Calculated properties

Q: What does a mean-field microkinetic model on optB88-vdW//rev-vdW-DF2 (worse than guessing on published processes) give for thermal ALD of Ir on Ir(211) using Ir(EtCp)(CHD) and H₂ (doses: 10 Pa for 2 s then 100 Pa for 10 s, with 5 s purges, chd: 1,3-cyclohexadiene) (remark: this model missed its lab check; every site acts as a step edge in the model; the precursor already loosens a ligand as it lands; the model has no sink for the precursor's carbon, so any that stays limits growth; unlimited, CVD-like growth from an endless supply of gas, with solid C favoured; not yet steady)?
A: The net growth per cycle (GPC) of Ir at 100 °C is 25 atoms/nm².